Computed values

baddeleyite-type hafnium(IV) oxide, Te replacing O, O sublattice position coordinated by 4 Hf atoms, mean separation 2.20 Å, total spin magnetization 0 μB (charge state +4), 1 μB (charge state +3) | r2SCAN (remark: it has rearranged away from the named sites; one charge is never the lowest (negative U); an unsure charge correction; such values missed their lab check) | emission FWHM at 0 K for electron capture in charge state +4: 0.51 eV